First-principles data

At the r²SCAN level, a (100)-oriented surface of A-site-ordered perovskite SrCu3Ru4O12 shows an E_surf of 1.4 J m-2.

According to r²SCAN, a (110)-oriented surface of Si2BP in P-4m2 has an E_surf of 1.7 J m-2.

According to r²SCAN, a (121)-oriented surface of Ba3Ir in Pnma has an E_surf of 0.3 J m-2.

At the r²SCAN+rVV10 level, a (111)-oriented surface of HfZr3O8 in P1 shows an E_surf of 1.6 J m-2.

At the GGA-PBEsol level, a (10-12)-oriented surface of LuCo3Be2 in P6/mmm shows an E_surf of 2.6 J m-2.

According to r²SCAN, a (120)-oriented surface of AgHg2BS4 in Pmn21 has an E_surf of 0.2 J m-2.

At the r²SCAN level, the (10-11) surface of Sc4TaN5 in P63/mmc shows an E_surf of 2.4 J m-2.

According to r²SCAN, a (101)-oriented surface of SnGe3 in P-4m2 has an E_surf of 0.9 J m-2.

At the r²SCAN level, a (0001)-oriented surface of Sc4AlN3 in P63/mmc shows an E_surf of 1.9 J m-2.

At the r²SCAN level, a (0001)-oriented surface of CsDyO2 in P63/mmc shows an E_surf of 0.3 J m-2.

According to r²SCAN, a (203)-oriented surface of Sr2CuMnO3S in P4/nmm has an E_surf of 0.8 J m-2.

According to r²SCAN, the (211) surface of B2 MnNi in Pm-3m has an E_surf of 2.3 J m-2.